Calculated properties

- tetragonal Pd₇Au₆Sn₃ (space group P4/mmm, #123), neutral Sn vacancy defect (VSn) (next to 4 Au and 8 Pd), 32 atoms per supercell: r2SCAN+SOC density of states within about 0.4 eV of the Fermi level 0.329 states/eV per atom
- tetragonal MgLa₂Zn₃ (space group P4/mmm, #123): PBEsol density of states within about 0.4 eV of the Fermi level 0.761 states/eV per atom
- inverse Heusler Mn₂CoGe (space group F4̄3m, #216): LDA density of states within about 0.4 eV of the Fermi level 0.866 states/eV per atom, spin polarisation near the Fermi level 50.01 %, largest spin moment on one atom 2.407 μB
- tetragonal TiV₂Sn (space group P4₂/mmc, #131), neutral vanadium antisite on the Ti site, 32 atoms per supercell: PBEsol density of states within about 0.4 eV of the Fermi level 1.354 states/eV per atom
- ZrNi2Si2 (space group I4/mmm), Zn substituting for Si, 1 in 10: vdW-DF density of states within about 0.4 eV of the Fermi level 0.642 states/eV per atom
- rhombohedral Sc₅Ti₃N₈ (space group R3̄m, #166), In atom occupying a Sc lattice site (InSc) (site 1 of 3), 20% In-doped: r2SCAN density of states within about 0.4 eV of the Fermi level 0.266 states/eV per atom
- Nb2W2S7Te (space group P3m1), neutral Te-on-S antisite (site 1 of 7), 36-atom cell: r2SCAN+D3(BJ) density of states within about 0.4 eV of the Fermi level 0.426 states/eV per atom
- tetragonal ScNi₄As₂ (space group P4₂/mnm, #136), Zr atom occupying a Sc lattice site (ZrSc), 1 in every 4 substituted: r2SCAN density of states within about 0.4 eV of the Fermi level 0.702 states/eV per atom
- rhombohedral YSc₂Pd₄Zn (space group R3̄m, #166), Ga atom occupying a Zn lattice site (GaZn), 1 in every 4 substituted: PBEsol density of states within about 0.4 eV of the Fermi level 0.624 states/eV per atom
- cubic NbVW₂ (space group F4̄3m, #216), Fe atom occupying a W lattice site (Fe(W)) (next to 4 V and 4 W), 12.5% Fe-doped: SCAN+rVV10 density of states within about 0.4 eV of the Fermi level 0.675 states/eV per atom
- tetragonal HfPt₉Sn₂ (space group P4/mmm, #123), Cu atom occupying a Pt lattice site (CuPt) (site 3 of 4), 1 in every 36 substituted: PBEsol density of states within about 0.4 eV of the Fermi level 0.280 states/eV per atom
- Hf6PtSn (space group Pm-3), neutral Hf-on-Pt antisite, 32-atom cell: PBEsol density of states within about 0.4 eV of the Fermi level 1.089 states/eV per atom